DFT results

- Ta$_2$CN (P$\bar{6}$m2): r²SCAN+D3(BJ)-ATM near-Fermi-level density of states (DOS, window half-width ≈ 0.4 eV) 0.488 states/eV per atom
- Ga$_7$AsSb$_6$ (Imm2), antimony-site sulfur (site 3 of 3), sublattice concentration 1/12: r²SCAN cell parameter a 4.291 angstrom, b-axis lattice constant 29.90 angstrom, cell parameter along the c axis 6.026 angstrom, ⟨d⟩ from the doped site to its 4 NNs 2.503 angstrom, relative change in volume per atom -1.023 %